DFT results

crystal, symmetry, functional, result
monoclinic CrB2F8, C2/m, r2SCAN+U+rVV10 shifted to the HSE06 gap, "direct absorption onset at α = 1 μm⁻¹ 6.85 eV; calculated blueshift of the absorption onset from the bandgap 2.58 eV; direct absorption onset at α = 10 μm⁻¹ 8.25 eV; linear absorption coefficient (direct transitions, 589 nm) 0.00 per μm; maximum theoretical PV efficiency for a 0.5-micrometer-thick absorber (direct absorption only) 0.0 %"
BaNp(PO4)2, C2/c, r2SCAN meta-GGA, elastic tensor component C11 127 GPa; elastic tensor component C12 47.8 GPa; elastic tensor component C13 49.9 GPa; elastic tensor component C22 165 GPa; elastic tensor component C23 51.5 GPa; elastic tensor component C33 115 GPa
tetragonal Co4Zn intermetallic, I4/m, r2SCAN meta-GGA, atomic volume 11.2 Å³/atom
tetragonal CrCoIr6 intermetallic, P4/mmm, r2SCAN meta-GGA, atomic volume 13.7 Å³/atom
ScNi3, Pm-3m, r2SCAN meta-GGA, interband contribution to ε_2 at 0.5 eV 18; interband contribution to ε_2 at 0.75 eV 22; interband contribution to ε_2 at 1 eV 23; interband contribution to ε_2 at 1.25 eV 22; interband contribution to ε_2 at 1.5 eV 33; interband contribution to ε_2 at 2 eV 36
O3-CoNaO2, R-3m, r2SCAN+U shifted to the HSE06 gap, "direct absorption onset at α = 1 μm⁻¹ 4.21 eV; calculated blueshift of the absorption onset from the bandgap 0.11 eV; direct absorption onset at α = 10 μm⁻¹ 4.38 eV; linear absorption coefficient (direct transitions, 589 nm) 0.00 per μm; maximum theoretical PV efficiency for a 0.5-micrometer-thick absorber (direct absorption only) 0.0 %"
LaNiZn2, Cmcm, r2SCAN meta-GGA, incompressibility 78 GPa
monoclinic KNbS4 (potassium niobium sulfide), C2/c, r2SCAN+rVV10, ratio of bulk modulus to shear modulus 1.49; longitudinal wave speed c_L 3.26 km/s; v_t 1.94 km/s; average acoustic velocity 2.15 km/s; θ_D 216 K; κ_min 0.45 W/mK
monoclinic LaSb3Te6, P2_1/m, r2SCAN+rVV10, occupation n_5s per Te atom 1.8; centre of gravity of the occupied Te 5s states with respect to the top of the valence band -11.03 eV; occupation n_5p per Te atom 4.3; centre of gravity of the occupied Te 5p states with respect to the top of the valence band -2.51 eV
monoclinic KSr2LaTe4 (potassium strontium lanthanum telluride), P2/m, r2SCAN+rVV10, absolute value of eQV_zz/h at the lanthanum nucleus 27.2 MHz; highest La NQR frequency 5.82 MHz
Ca4NBr5, C2/m, r2SCAN+rVV10, calculated bandgap 3.04 eV
cubic HfCoCuIn intermetallic, F-43m, r2SCAN meta-GGA, reflectance dip wavelength 390 nm; reflectivity at the dip wavelength 39 %
monoclinic IrCl4F6, P2_1/c, r2SCAN+rVV10, occupation n_5d per Ir atom 5.8; barycentre of the filled part of the Ir 5d band referenced to the Fermi energy -6.00 eV; occupation n_3p per Cl atom 4.8; barycentre of the filled part of the Cl 3p band referenced to the Fermi energy -2.53 eV; occupation n_2p per F atom 5.4; barycentre of the filled part of the F 2p band referenced to the Fermi energy -4.55 eV
LiLaAmSbO6, P-1, r2SCAN shifted to the HSE06 gap, "direct absorption onset at α = 1 μm⁻¹ 3.20 eV; calculated blueshift of the absorption onset from the bandgap 0.03 eV; direct absorption onset at α = 10 μm⁻¹ 3.57 eV; linear absorption coefficient (direct transitions, 589 nm) 0.00 per μm; maximum theoretical PV efficiency for a 0.5-micrometer-thick absorber (direct absorption only) 2.6 %"
monoclinic Pd3Cu7 intermetallic, C2/m, r2SCAN meta-GGA, lightness in the CIE L*a*b* color space 83; a* coordinate in CIELAB color space 1; CIELAB yellow-blue coordinate b* 6; C* 6
Ti5FeCo4, P4/mmm, r2SCAN meta-GGA, absorption cross section per unit volume of a small sphere in water from 400 to 700 nm 8.1 μm²/μm³; absorption cross section per unit volume of a small sphere in water from 700 to 1350 nm 5.5 μm²/μm³
MgCo2Al3, P4/mmm, r2SCAN meta-GGA, net magnetic moment μ 0.23 μB/atom
Y2Zn3Al, Imm2, r2SCAN meta-GGA, free-carrier plasma frequency 4.73 eV; rms electron group velocity at E_F 4.97 ×10⁵ m/s; ρλ 11.6 ×10⁻¹⁶ Ω m²; plasma frequency along the direction where it is lowest 4.15 eV; Drude plasma energy (maximum over directions) 5.47 eV; figure of merit ρλ along the optimal transport axis 8.58 ×10⁻¹⁶ Ω m²
rhombohedral HoYN2 (holmium yttrium nitride), R-3m, r2SCAN shifted to the HSE06 gap, RI (long-wavelength limit) 2.94; electronic contribution to the dielectric constant 8.66; optical constant n at 589 nm 3.02; double refraction at long wavelengths 0.000; birefringence at a wavelength of 589 nm 0.003; direct absorption onset at α = 1 μm⁻¹ 1.46 eV
Th4GeAsTe2, P2/m, r2SCAN+rVV10, lightness in the CIE L*a*b* color space 57; a* coordinate in CIELAB color space -2; CIELAB yellow-blue coordinate b* -8; C* 8
ScNbO4, I41/a, r2SCAN shifted to the HSE06 gap, "direct absorption onset at α = 1 μm⁻¹ 5.23 eV; calculated blueshift of the absorption onset from the bandgap 0.28 eV; direct absorption onset at α = 10 μm⁻¹ 5.34 eV; linear absorption coefficient (direct transitions, 589 nm) 0.00 per μm; maximum theoretical PV efficiency for a 0.5-micrometer-thick absorber (direct absorption only) 0.0 %"
rhombohedral MgSrAsI, R-3m, r2SCAN+SOC, energy separation of the spin-split valence bands 0.00 meV; k-linear spin-splitting coefficient of the valence band 0.00 eV Å; spin-orbit-induced spin splitting in the conduction band 0.00 meV; conduction band spin splitting parameter α_c 0.00 eV Å
hexagonal SrRhAl9 intermetallic, P6_3/mmc, r2SCAN meta-GGA, real part ε_1 of the complex permittivity for 633 nm light -8.9; ε_2 at 633 nm 35
tetragonal Ba2MgSn7 intermetallic, P-4m2, r2SCAN meta-GGA, interband contribution to ε_2 at 0.5 eV 53; interband contribution to ε_2 at 0.75 eV 38; interband contribution to ε_2 at 1 eV 40; interband contribution to ε_2 at 1.25 eV 32; interband contribution to ε_2 at 1.5 eV 28; interband contribution to ε_2 at 2 eV 26
monoclinic C24H18Cu2I2N4O3, C2, r2SCAN+rVV10, absolute value of eQV_zz/h at the iodine nucleus 437 MHz; highest I NQR frequency 122 MHz
tetragonal NaAgMnI4 (sodium silver manganese iodide), I-4, r2SCAN+U+rVV10, average electron effective mass 0.30 m_e
orthorhombic Ac2Ir5B4 (actinium iridium boride), Fmmm, r2SCAN meta-GGA, reflectance dip wavelength 740 nm; reflectivity at the dip wavelength 48 %
orthorhombic Y2Pd4Zn3 intermetallic, Cmce, r2SCAN meta-GGA, closest Pd–Zn contact distance 2.50 Å; closest Y–Pd contact distance 2.97 Å
triclinic C9H21CuIN3, P-1, r2SCAN+rVV10, average QTAIM atomic volume of N 11.8 Å3; average QTAIM atomic volume of H 6.7 Å3; average QTAIM atomic volume of Cu 15.4 Å3; average QTAIM atomic volume of C 8.3 Å3; average QTAIM atomic volume of I 47.1 Å3
rhombohedral Na3CrV3S8 (sodium chromium vanadium sulfide), R3m, r2SCAN meta-GGA, absolute value of eQV_zz/h at the chromium nucleus 0.904 MHz; highest Cr NQR frequency 0.452 MHz; V_zz at the V nucleus 2.81 ×10²¹ V/m²; η of the EFG at V 0.50; absolute value of eQV_zz/h at the vanadium nucleus 3.53 MHz; highest V NQR frequency 0.737 MHz
triclinic FePS3, P-1, r2SCAN+SOC, magnetocrystalline anisotropy coefficient 0.17 MJ/m³; MCA energy 0.10 meV per magnetic atom
Rb3NaCr2O8, P-3m1, r2SCAN meta-GGA, conduction-band effective mass parallel to the ab plane 8.4 m_e; electron effective mass along the c axis 7.3 m_e